Calculations on orthorhombic MgZn3SeTe3 (#25) with HSE06 (remark: doubtful) yield a hole mass (harmonic mean over directions) of 0.411 m_e. With N12, we obtain for CsLiCdSe2 (I-4m2) a hole mass (harmonic mean over directions) of 0.638 m_e, a shear modulus (Hill average) of 13.46 GPa, a Young's modulus (Hill average) of 33.52 GPa, a Poisson's ratio (Hill average) of 0.245, a longitudinal speed of sound in a polycrystal of 2.881 km/s and a transverse speed of sound in a polycrystal of 1.675 km/s. With r2SCAN+D3(BJ)-ATM, we obtain for orthorhombic KCuS (#62) (remark: doubtful) a hole mass (harmonic mean over directions) of 0.973 m_e. Calculations on monoclinic Ga4BNP4 (#8) with OFR2 yield a hole mass (harmonic mean over directions) of 0.238 m_e. Calculations on a sheet of Hf2ZrSnS8 (Pm) (1 layer) with rev-vdW-DF2 yield a hole mass (harmonic mean over directions) of 0.382 m_e. With PBEsol, we obtain for monoclinic Ga5P2As2Sb (#5) a hole mass (harmonic mean over directions) of 0.125 m_e, a shear modulus (Hill average) of 43.88 GPa, a Young's modulus (Hill average) of 109.0 GPa, a Poisson's ratio (Hill average) of 0.243 and a Vickers hardness (empirical estimate) of 6.625 GPa. With PBEsol, we obtain for rhombohedral CaLaPTe (#160) a hole mass (harmonic mean over directions) of 0.365 m_e, a shear modulus (Hill average) of 32.66 GPa, a Young's modulus (Hill average) of 81.73 GPa, an elastic constant C11 of 99.27 GPa and an elastic constant C12 of 30.47 GPa. Calculations on monoclinic GaAl2As3 (#8) with PBEsol yield a hole mass (harmonic mean over directions) of 0.182 m_e. Calculations on a two-dimensional crystal of trigonal TiSnPtSe6 (#149) (4L) with r2SCAN+rVV10 yield a hole mass (harmonic mean over directions) of 0.328 m_e. Calculations on PdPtF8 (Imm2) with LDA (remark: doubtful: it relaxed to a cell whose proportions differ from the given one's by over 8%) yield a hole mass (harmonic mean over directions) of 2.399 m_e and an energy of mixing from PdF4 and PtF4 in the I41md structure of -12.05 meV/atom. Calculations on Al5P2AsSb2 (Imm2) with r2SCAN yield a hole mass (harmonic mean over directions) of 0.322 m_e. With r2SCAN+SOC, we obtain for a two-dimensional crystal of monoclinic W2S3Te (#12) (4L) a hole mass (harmonic mean over directions) of 0.677 m_e. Calculations on rhombohedral LiVSe2 (#160) with r2SCAN yield a hole mass (harmonic mean over directions) of 1.259 m_e. Calculations on monoclinic SnTiO3 (#11) with PBEsol+U yield a hole mass (harmonic mean over directions) of 1.461 m_e. Calculations on BaSrIn2I6 (R3) with r2SCAN yield a hole mass (harmonic mean over directions) of 0.840 m_e, a shear modulus (Hill average) of 2.94 GPa, a Young's modulus (Hill average) of 8.22 GPa, an elastic constant C11 of 17.91 GPa, an elastic constant C12 of 13.09 GPa and an elastic constant C13 of 11.42 GPa. Calculations on monoclinic In3GaAl4SbAs7 (#6) with r2SCAN yield a hole mass (harmonic mean over directions) of 0.164 m_e and an energy of mixing from In3GaAl4Sb8 and In3GaAl4As8 in the Pm structure of 24.77 meV/atom. Calculations on rhombohedral InGaAl3P5 (#160) with LDA yield a hole mass (harmonic mean over directions) of 0.312 m_e. Calculations on CuGeO3 (C2/m) with rVV10 (remark: not the ground state; doubtful) yield a hole mass (harmonic mean over directions) of 2.204 m_e. Calculations on orthorhombic Cu2GeS2Te (#44) with HLE16 yield a hole mass (harmonic mean over directions) of 0.420 m_e. Calculations on orthorhombic La3SiC2O9F3 (#38) with PBEsol (remark: doubtful) yield a hole mass (harmonic mean over directions) of 2.712 m_e. With HISS, we obtain for double perovskite LiLa2NbO6 (remark: doubtful) a hole mass (harmonic mean over directions) of 2.199 m_e. Calculations on monoclinic AuRhGeSeS3 (#12) with r2SCAN yield a hole mass (harmonic mean over directions) of 0.722 m_e and an energy of mixing from AuRhGeS4 and AuRhGeSe4 in the Imma structure of 6.510 meV/atom. Calculations on a sheet of Re2S3Se (P-1) (2 layers) with TASK yield a hole mass (harmonic mean over directions) of 1.571 m_e. Calculations on trigonal Sn3PtS8 (#164) with LDA yield a hole mass (harmonic mean over directions) of 0.516 m_e. Calculations on rhombohedral RbAlSbH (#160) with LDA (remark: doubtful) yield a hole mass (harmonic mean over directions) of 0.282 m_e. Calculations on monoclinic BaSnS3 (#12) with mTASK yield a hole mass (harmonic mean over directions) of 1.307 m_e and a median energy of the optical transitions of 7.998 eV. Calculations on monoclinic Y2C3N6 (#12) with OFR2 (remark: doubtful) yield a hole mass (harmonic mean over directions) of 1.464 m_e. With PBEsol+D3, we obtain for monoclinic Ba5Bi2O2 (#12) a hole mass (harmonic mean over directions) of 0.863 m_e. Calculations on tetragonal Cs2PbCl2At2 (#139) with PBEsol yield a hole mass (harmonic mean over directions) of 0.599 m_e, a shear modulus (Hill average) of 5.06 GPa, a Young's modulus (Hill average) of 13.60 GPa, an elastic constant C11 of 38.54 GPa and an elastic constant C12 of 8.39 GPa. Calculations on orthorhombic Sr5Pb3O8 (#44) with r2SCAN+rVV10 yield a hole mass (harmonic mean over directions) of 0.381 m_e. Calculations on cubic AgBC4N4 (#215) with PBEsol (remark: doubtful) yield a hole mass (harmonic mean over directions) of 3.955 m_e. Calculations on CsTaAs2O8 (C2/m) with mTASK (remark: doubtful) yield a hole mass (harmonic mean over directions) of 5.377 m_e.